{"formula": "VNb7", "sg": "I4/mmm", "xc": "PBEsol", "computed band gap [eV]": 0.00}
{"formula": "Ca3SiO5", "sg": "P-43m", "xc": "BEEF-vdW", "K0 [GPa]": 96}
{"formula": "Ga3Nb3Ti3Zr2Hf", "sg": "Cmm2", "xc": "r2SCAN", "average distance from Zr to its 14 nearest neighbors [Å]": 3.097}
{"formula": "ordered Ga0.5In0.5As0.75Sb0.25", "sg": "Fmm2", "xc": "HISS", "computed band gap [eV]": 0.82}
{"formula": "Ga2SrP2", "sg": "R-3m", "xc": "r2SCAN+SOC", "average electron effective mass [m_0]": 0.35}
{"formula": "GaAsO4", "sg": "I-4", "xc": "HISS", "computed minimum direct band gap [eV]": 6.811}
{"formula": "BeHgC4N4S4", "sg": "I-4", "xc": "r2SCAN", "remark": "doubtful: two programs disagree under PBEsol", "volume [Å³ per atom]": 19.4}
{"formula": "Sn3Si2Ge", "sg": "Imm2", "case": "-1.5% biaxial strain in the (001) plane, other dimensions held", "xc": "LDA", "energy difference ΔE with respect to the unstrained lattice [meV atom⁻¹]": 5.722, "direction-averaged in-plane stress σip (positive for tension) [GPa]": -2.400}
{"formula": "MoNb3S8", "sg": "R3m", "case": "+3% equibiaxial strain in (0001), other strain components zero", "xc": "rVV10", "remark": "without LO-TO splitting", "highest phonon wavenumber at q = 0 (without LO–TO splitting) [1/cm]": 364}
{"formula": "GaCd2LiTe4", "sg": "I-42m", "xc": "HSE06", "enthalpy of formation [eV/atom]": -0.67}
{"formula": "WFr2OCl5", "sg": "I4mm", "case": "pressure: 2 GPa", "xc": "r2SCAN", "volume [Å³ per atom]": 27.9}
{"formula": "AlCuCa", "sg": "P-6m2", "xc": "HSE06", "remark": "doubtful: it includes the strain energy of another functional's geometry", "enthalpy of formation [eV/atom]": -0.17}
{"formula": "ordered CdS0.4Se0.6", "sg": "R3m", "case": "ε_biax = -1% in the (0001) plane", "xc": "PBEsol", "volume [Å³ per atom]": 26.4}
{"formula": "ordered Mg0.5Zn0.5S0.75Se0.25", "sg": "P3m1", "case": "+1% [11-20] uniaxial strain", "xc": "PBEsol", "energy difference ΔE with respect to the unstrained lattice [meV atom⁻¹]": 0.427, "uniaxial stress (+ tensile, − compressive) [GPa]": 0.628}
{"formula": "Fe2Sr2OS2Cl2", "sg": "I4/mmm", "xc": "r2SCAN", "minimum optical phonon frequency ω_min at the Γ point (imaginary modes negative) [1/cm]": 60.99}
{"formula": "TaWMo", "sg": "Amm2", "xc": "r2SCAN", "volume [Å³ per atom]": 16.4}
{"formula": "InNi2PdSb", "sg": "P3m1", "xc": "MACE-MPA-0 (machine-learned potential)", "elastic stiffness c44 [GPa]": 44.88, "Poisson's ratio (Voigt–Reuss–Hill average)": 0.335, "vL (polycrystal) [km s⁻¹]": 4.265, "transverse elastic wave velocity in the polycrystal [km s⁻¹]": 2.124, "θD from the mean sound velocity [K]": 276.9}
{"formula": "γ-Sn3N4", "xc": "PBEsol", "minimum optical phonon frequency ω_min at the Γ point (imaginary modes negative) [1/cm]": 99.93, "average κL at 300 K [W m⁻¹ K⁻¹]": 39.96, "mean κ_lat of the monoisotopic crystal at T = 300 K [W m⁻¹ K⁻¹]": 42.52}
{"formula": "OsSmGe3", "sg": "I4mm", "case": "same cell size and shape as LaOsGe3", "xc": "PBEsol", "density of states N(E) averaged over approximately EF ± 0.2 eV [states/eV per atom]": 2.284, "spin polarisation near the Fermi level [%]": 82.15, "largest on-site spin moment [μ_B]": 5.543}
{"formula": "NiInF6", "sg": "R-3", "xc": "r2SCAN", "remark": "doubtful: two programs disagree under PBEsol", "a [Å]": 5.076}
{"formula": "WPt2", "sg": "Immm", "case": "at 8 GPa", "xc": "r2SCAN", "minimum optical phonon frequency ω_min at the Γ point (imaginary modes negative) [1/cm]": 115.9}
{"formula": "PtCd", "sg": "P4/mmm", "xc": "LDA", "computed band gap [eV]": 0.00}
{"formula": "GaNiZr4", "sg": "I422", "xc": "PBEsol", "elastic stiffness c33 [GPa]": 147.6, "elastic stiffness c44 [GPa]": 24.02, "Drude plasma energy ħω_p averaged over directions [eV]": 2.751, "in-plane Drude plasma frequency [eV]": 2.423, "c-axis Drude plasma frequency [eV]": 3.311, "orientation-averaged ρλ product [10⁻¹⁶ Ω m²]": 16.65}
{"formula": "Al3Ru4Ti", "sg": "P4/mmm", "xc": "r2SCAN", "density of states N(E) averaged over approximately EF ± 0.2 eV [states/eV per atom]": 0.674}
{"formula": "LuYGe2O7", "sg": "C2", "xc": "r2SCAN+D3(BJ)", "enthalpy of formation [eV/atom]": -2.86}
{"formula": "BaIrNiCu", "sg": "R3m", "case": "+0.8% biaxial strain in the (0001) plane", "xc": "r2SCAN", "minimum optical phonon frequency ω_min at the Γ point (imaginary modes negative) [1/cm]": 46.08}
{"formula": "Ga2Al2BAs5", "sg": "R3m", "case": "+1% biaxial strain in the (10-10) plane", "xc": "r2SCAN", "computed band gap [eV]": 0.35}
{"formula": "Ag2FeSnS4", "sg": "Fmm2", "xc": "HSE06", "computed band gap [eV]": 1.75}
{"formula": "AlPd2Y", "sg": "P63/mmc", "case": "pressure: 3 GPa", "xc": "PET-OMAD-S (machine-learned potential)", "remark": "without LO-TO splitting", "highest phonon wavenumber at q = 0 (without LO–TO splitting) [1/cm]": 301}
{"formula": "MnSiO3", "sg": "R-3", "case": "ε_biax = +0.8% in the (0001) plane", "xc": "HISS", "magnetic moment [Bohr magnetons per atom]": 0.00}
{"formula": "InCaSr2N3", "sg": "P4/mmm", "xc": "PBEsol", "density of states N(E) averaged over approximately EF ± 0.2 eV [states/eV per atom]": 0.255}
{"formula": "LiMgPtAs", "sg": "F-43m", "xc": "PBEsol", "minimum optical phonon frequency ω_min at the Γ point (imaginary modes negative) [1/cm]": 58.04}